First-principles data

Crystal  Symmetry  System  Functional  Result
SrCO₃  Ama2  -  GGA-PBEsol  softest optical mode frequency at q = 0 (negative if unstable) 55.11 cm^-1
TiPtS₄  P-3m1  neutral Pt self-interstitial, 24-atom cell, from the pure elements  rev-vdW-DF2  formation energy 0.83 eV
KRhF6  R-3m  -  BLYP  calculated band gap 0.00 eV
InScO₃(11-20) surface  R3m  6.8 Å film  r²SCAN  calculated smallest direct gap 3.058 eV
Mg₂HgZnSe₄  I-4  -  GGA-PBEsol  electron effective mass m* 0.12 m_e
Ru₂Pt₃  R-3m  -  GGA-PBEsol  softest optical mode frequency at q = 0 (negative if unstable) 52.77 cm^-1
9R perovskite BaSiO₃  -  Ni replacing Si (site 1 of 2), 16.7% Ni  GGA-PBEsol  calculated E_LUMO − E_HOMO 1.466 eV
InSb₃Se₆(010) surface  P2₁/m  4.1 Å film  GGA-PBEsol  γ_surf 0.20 J m⁻²
NbMnIrAl  F-43m  -  r²SCAN  DOS within ~0.2 eV of E_F 0.041 states/eV per atom; VRH shear modulus G 129.2 GPa; isotropic Young's modulus in the Voigt–Reuss–Hill (VRH) scheme 328.9 GPa; elastic stiffness coefficient c11 406.9 GPa; elastic stiffness coefficient c12 159.0 GPa; elastic stiffness coefficient c44 132.8 GPa
MgCd₂Hg₂Te₅(11-20) surface  R3m  4.6 Å film  HSE  ionization energy 5.77 eV
Ta₂Mn(001) surface  I4/mmm  19.3 Å film  r²SCAN  DOS within ~0.2 eV of E_F 0.578 states/eV per atom
FeNiB  Pnma  Ga replacing B, 25% Ga  GGA-PBEsol  a 5.637 Å; b-axis length 3.093 Å; unit cell dimension c 6.634 Å; mean dopant–neighbour distance over the 9 closest atoms 2.395 Å; atomic volume change ΔΩ/Ω_0 9.750 %